DFT results

[r²SCAN-D4/SMD//B3LYP-D4] Si-N bond-breaking reaction in wet etching of silicon nitride by aqueous F⁻ (cluster model Si(OH)3-NHSiH3), no further explicit waters, etchant at 1 mol/L, an alternative to the lowest path found, associative path (remark: this method missed its lab check; with so few waters the separated reactants lie too high, so the etchant seems too reactive; ωB97M-V's Si-N barriers are far below those from measured etch rates): activation free energy at 25 °C (largest rise from the reactants or any earlier minimum) = 101.9 kJ/mol
[HSE06//r²SCAN+rVV10] OH-terminated a-InGaZnO4 (rearranged) after substitution of F for 3.4 OH per nm², 1.16 nm² surface cell (remark: one patch of a glass that a learned potential made): vacuum level offset between the modified and unmodified surfaces (modified minus unmodified), referenced to the bulk-like region of the slab = 0.96 eV